{"compound": "orthorhombic Lu2Mo3O12", "system": "interstitial sodium (Na_i)", "method": "r2SCAN", "remark": "may include the filling of a band", "single-atom sodium binding energy in the host [eV]": 0.79, "single-Na insertion potential [V]": 0.79}
{"compound": "polar orthorhombic ZrO2", "system": "interstitial sodium (Na_i)", "method": "r2SCAN", "remark": "may include the filling of a band", "single-atom sodium binding energy in the host [eV]": -3.93, "single-Na insertion potential [V]": -3.93}
{"compound": "As1 Cu1 Mn1", "space_group": "Pnma", "system": "interstitial sodium (Na_i)", "method": "r2SCAN", "remark": "may include the filling of a band, with the framework broken", "single-atom sodium binding energy in the host [eV]": -2.29}